ideal, defect-free bcc Mo (minimal cell that admits no slip, under tension along the (431) plane normal at 0 K, no transverse strain or shear, positive stress means tension) was studied in PBEsol, where its axial stress at an applied strain of 0% equals -0.2 GPa, its axial stress at an applied strain of 3% equals 11.8 GPa, its axial stress at an applied strain of 6% equals 21.2 GPa, its axial stress at an applied strain of 9% equals 28.5 GPa, its axial stress at an applied strain of 12% equals 34.3 GPa and its axial stress at an applied strain of 15% equals 38.3 GPa.
CsCl-type RhAl, Σ3 (111)[1-10] symmetric tilt GB (loading along the GB normal at 0 K, no Poisson relaxation, 28-site bicrystal cell, narrowest dimension 4.2 Å, GB separation 12 Å, cutoff 450 eV, strain from clean bicrystal length L<sub>0</sub>, σ > 0 in tension) was studied in r2SCAN (remark: not fully relaxed), where its axial stress at an applied strain of 15% equals 13.1 GPa and its axial stress at an applied strain of 18% equals 12.7 GPa.
Cl substituting for Cu at the Σ5 (210)[001] symmetric tilt grain boundary in fcc Cu (one Cl atom per 0.14 nm² of boundary, pulled along its normal at 0 K with the lateral lattice held, 30-site bicrystal 3.6 Å across at its narrowest with boundaries 12 Å apart, strain counted from the clean bicrystal's length, tension positive) was studied in RPBE, where its axial stress at an applied strain of 18% equals 0.8 GPa, its axial stress at an applied strain of 21% equals 2.9 GPa, its axial stress at an applied strain of 24% equals 5.4 GPa, its axial stress at an applied strain of 27% equals 7.4 GPa, its axial stress at an applied strain of 30% equals 9.2 GPa and its axial stress at an applied strain of 33% equals 10.6 GPa.